r2SCAN+rVV10 with HSE06 band edges predicts that I-42d AgAlSe2 (110) on a Fd-3m Ge (111) substrate has a VBO (film − the substrate) of -1.60 eV and a CBO (film − the substrate) of 0.0394 eV.

r2SCAN+rVV10 with HSE06 band edges predicts that R-3m TlBiS2 (0001) on a F-43m GaAs (111)B substrate has a VBO (film − the substrate) of -0.994 eV and a CBO (film − the substrate) of -1.90 eV.

r2SCAN+rVV10 with HSE06 band edges predicts that I-42d AgInSe2 (101) on an I-42d AgInS2 (101) substrate has a VBO (film − the substrate) of 0.358 eV and a CBO (film − the substrate) of -0.213 eV.

r2SCAN+rVV10 with HSE06 band edges predicts that C2/m SrBi2O4 (100) on a F-43m BN (110) substrate has a VBO (film − the substrate) of -0.444 eV and a CBO (film − the substrate) of -2.70 eV.

r2SCAN+rVV10 with HSE06 band edges gives F-43m GaN (111)B on a R-3m B6As (0001) substrate, fit 3 a VBO (film − the substrate) of -0.462 eV and a CBO (film − the substrate) of -0.850 eV.

r2SCAN+rVV10 with HSE06 band edges gives R-3m NaScO2 (0001) on a P-3m1 MgCl2 (0001) substrate a VBO (film − the substrate) of 5.95 eV and a CBO (film − the substrate) of 4.74 eV.

r2SCAN+rVV10 with HSE06 band edges predicts that P42/mnm MgF2(100) on P63/mmc MoTe2(0001) has a VBO (film − the substrate) of -5.94 eV and a CBO (film − the substrate) of 2.48 eV.

r2SCAN+rVV10 with HSE06 band edges predicts that R-3m SrCN2 (01-12) on an I-42d CuInS2 (110) substrate has a VBO (film − the substrate) of -1.63 eV and a CBO (film − the substrate) of 1.59 eV.

r2SCAN+rVV10 with HSE06 band edges predicts that C2/c LaNbO4 (010) on a F-43m GaP (110) substrate has a VBO (film − the substrate) of -3.33 eV and a CBO (film − the substrate) of -0.283 eV.

r2SCAN+rVV10 with HSE06 band edges gives F-43m BeTe (110) on a Pnma SrHfO3 (010) substrate, fit 3 a VBO (film − the substrate) of 3.70 eV and a CBO (film − the substrate) of 0.338 eV.

r2SCAN+rVV10 with HSE06 band edges gives P-4m2 InGaSb2 (100) [zincblende (110)] on an Ia-3 La2O3 (110) substrate a VBO (film − the substrate) of 2.40 eV and a CBO (film − the substrate) of -2.40 eV.

r2SCAN+rVV10 with HSE06 band edges gives Fm-3m MgO(100) on Fm-3m CsF(100) a VBO (film − the substrate) of 3.01 eV and a CBO (film − the substrate) of 2.36 eV.

r2SCAN+rVV10 with HSE06 band edges predicts that Fm-3m Mg2Si(111) on P63/mmc MoTe2(0001) has a VBO (film − the substrate) of 0.637 eV and a CBO (film − the substrate) of -0.0342 eV.

r2SCAN+rVV10 with HSE06 band edges predicts that R-3 ZnPtF6 (01-12) on a P42/mnm MgTa2O6 (101) substrate has a VBO (film − the substrate) of -1.03 eV and a CBO (film − the substrate) of -1.20 eV.

r2SCAN+rVV10 with HSE06 band edges gives P-3m1 SnSe2 (0001) on a Pnma TaVO5 (100) substrate a VBO (film − the substrate) of 2.93 eV and a CBO (film − the substrate) of 0.703 eV.

r2SCAN+rVV10 with HSE06 band edges gives P3221 SiO2 (01-11) on a P43212 ZnP2 (001) substrate a VBO (film − the substrate) of -3.14 eV and a CBO (film − the substrate) of 2.60 eV.

r2SCAN+rVV10 with HSE06 band edges predicts that P31c Ge3N4 (10-10) on a R-3m KLaTe2 (10-14) substrate has a VBO (film − the substrate) of -0.914 eV and a CBO (film − the substrate) of 0.950 eV.

r2SCAN+rVV10 with HSE06 band edges gives Fm-3m PbSe (100) on an Ibam Ba2ZnAs2 (010) substrate a VBO (film − the substrate) of -0.223 eV and a CBO (film − the substrate) of -1.03 eV.

r2SCAN+rVV10 with HSE06 band edges gives I4/mmm Sr2ZnN2 (110) on a R-3c Al2O3 (01-12) substrate a VBO (film − the substrate) of 2.28 eV and a CBO (film − the substrate) of -4.30 eV.

r2SCAN+rVV10 with HSE06 band edges predicts that F-43m CdTe(100) on Cmcm La3TaO7(001), fit 2 has a VBO (film − the substrate) of 1.82 eV and a CBO (film − the substrate) of -1.82 eV.

r2SCAN+rVV10 with HSE06 band edges predicts that Fm-3m BaS(100) on Imma Ca3GeO(121), fit 3 has a VBO (film − the substrate) of -3.48 eV and a CBO (film − the substrate) of -1.02 eV.

r2SCAN+rVV10 with HSE06 band edges predicts that C2/c SrGeO3 (11-1) on a Pnma MoO3 (100) substrate has a VBO (film − the substrate) of 1.44 eV and a CBO (film − the substrate) of 3.51 eV.

r2SCAN+rVV10 with HSE06 band edges predicts that R-3m LiCoO2 (10-14) on a F-43m ZnTe (110) substrate has a VBO (film − the substrate) of -1.45 eV and a CBO (film − the substrate) of 0.764 eV.

r2SCAN+rVV10 with HSE06 band edges predicts that Pnma SrSnO3 (001) on a F-43m InP (110) substrate has a VBO (film − the substrate) of -2.49 eV and a CBO (film − the substrate) of -0.293 eV.